We ran LDA on a neutral Hg self-interstitial in Br₄HgNa₂ (Cmmm) (28-atom simulation cell, with respect to the elemental phases) and found that its E_f is 0.54 eV.
We ran r²SCAN on a neutral N vacancy in NbMo3C2N2 (P-6m2) (32-atom cell, from the pure elements) and found that its E_f is 3.24 eV.
We ran PBEsol on a neutral In vacancy (site 1 of 3) in Al₂As₂In₃N₃ (Cm) (30-atom simulation cell, with respect to the elemental phases) and found that its E_f is 1.58 eV.
When neutral Li at an interstitial site in ordered MoS₁.₂₅Se₀.₂₅Te₀.₅ (Pm) (24-atom simulation cell, with respect to the elemental phases) is calculated with rVV10, the E_f is -0.84 eV.
We ran PBEsol on neutral antisite Ta on the W sublattice (site 2 of 6) in ordered Ta₀.₅Nb₀.₅W₇ (Cmmm) (32-atom simulation cell, with respect to the elemental phases) and found that its E_f is -0.36 eV.
When a neutral W vacancy in WMo7 (P4/mmm) (32-atom cell, W-rich) is calculated with r2SCAN+SOC (remark: doubtful), the E_f is 3.15 eV.
We ran PBEsol on neutral antisite Ta on the Co sublattice in CoTa (P6₃/mmc) (36-atom simulation cell, Co-rich chemical potentials) and found that its E_f is 1.59 eV.
When neutral antisite In on the Er sublattice in Heusler ErInPd₂ (32-atom simulation cell, with respect to the elemental phases) is calculated with vdW-DF2 (remark: doubtful: it includes the strain energy of another functional's geometry), the E_f is 1.15 eV.
When neutral antisite vanadium on the Ge sublattice (6-fold site) in Ge₇V₁₀ (P3̄1m) (34-atom simulation cell, V-rich chemical potentials) is calculated with PBEsol, the E_f is 0.71 eV.
When neutral antisite B on the As sublattice in AsB₃NP (Cm) (24-atom simulation cell, with respect to the elemental phases) is calculated with HSE06 (remark: doubtful: it includes the strain energy of another functional's geometry), the E_f is 0.89 eV.
We ran r²SCAN on a neutral Al-on-Ag antisite in AgCu2Al2 (P4/mbm) (40-atom cell, from the pure elements) and found that its E_f is 0.44 eV.
When neutral N at an interstitial site in AgCo₄Hf (F4̄3m) (24-atom simulation cell, with respect to the elemental phases) is calculated with r²SCAN, the E_f is 0.71 eV.